According to r2SCAN, Si4P4SeS (space group Cm) has a density of 2.77 g/cm³, an energy above competing phases of 23 meV/atom and a cohesive energy of 4.06 eV/atom. According to Boltzmann equation in r2SCAN, ordered In1.5Al0.5O3 (space group R-3) has a share of the lattice thermal conductivity that is tunnelling between modes in r2SCAN at 300 K of 4.00 %, a ratio of the best direction's lattice thermal conductivity to the worst's at 300 K by the Boltzmann equation in r2SCAN of 1.21, a lattice thermal conductivity in its worst direction at 300 K by the Boltzmann equation in r2SCAN of 11.24 W/(m K), a mean width of the phonons, as a share of their frequency, in r2SCAN at 300 K of 1.7 % and a mean lattice thermal conductivity at 300 K by the Boltzmann equation in r2SCAN of 12.82 W/(m K).